At the r²SCAN level, Ta₅As₄ in I4/m shows a ΔH_f of -0.6 eV per atom.
According to r²SCAN, GdIr₃B₂ in P6/mmm has a ΔH_f of -0.7 eV per atom.
According to r²SCAN+rVV10, CoSn₃ in Cmce has a ΔH_f of 0.0 eV per atom.
According to r²SCAN, MnPdGe in P6̄2m has a ΔH_f of -0.4 eV per atom.
At the rev-vdW-DF2 level, SbTe₂ in P3̄m1 shows a ΔH_f of 0.0 eV per atom.
According to PBEsol, CaCuAs₂O₇ in P2₁/c has a ΔH_f of -1.6 eV per atom.
According to r²SCAN, NiCu₂ in P3̄m1 has a ΔH_f of 0.0 eV per atom.
At the r²SCAN+U level, columbite-type NiV2O6 in Pbcn shows a ΔH_f of -2.1 eV per atom.